LAK predicts that Y2Al3S6 [C2] (remark: doubtful: it includes the strain energy of another functional's geometry) has an energy of mixing ΔE_mix (reference states: Al5S6 and Y5S6, both in space group C2/m) of 63.49 meV per atom.